DFT results

Compound & Symmetry & System & Theory & Remark & Hole effective mass (harmonic mean over directions) [m0] \\
\hline
O3-type CoNaO2 & - & uniaxial ε_[1-100] = +1%, ε⊥ = 0 & GLLB-SC & doubtful & 3.880 \\
C6H8B2Te4 & P-1 & at 2 gigapascals & r2SCAN+D3(BJ) & - & 1.049 \\
CuC2N3 & Pnma & at 4 GPa & PBEsol & doubtful & 5.221 \\
Cu3InSe4Sr & Ama2 & keeping the SrCu3InS4 lattice & r2SCAN & - & 0.531 \\
C27H20OSe2 & P-1 & - & rVV10 & doubtful & 4.533 \\
SnH3Cl & Cmc21 & at 1 GPa & rev-vdW-DF2 & - & 1.324 \\
ZrMoWO8 & Cm & +1.5% uniaxial strain along [010] & HSE06 & doubtful & 1.848 \\
Li2Se & Pn-3m & - & AM05 & - & 3.687 \\